Simulation summary

α-cristobalite SiO2(101) surface with 4.9 single silanol groups per nm², band of the rock of CH3 bonded to N (the 3rd highest in wavenumber of 3 such; 4 modes per cell) at the reacting site before the step O-Hf(C5H5)(NMe2)2* → O-HfH(C5H5)(NMe2)* + MeN=CH2 (earlier: HfCp(NMe2)3 binds at O-H and loses NMe2 as HNMe2), 1.6 nm² supercell; r²SCAN+rVV10 (remark: not checked against measurements); infrared intensity (per cell, field normal to the surface): 20 km/mol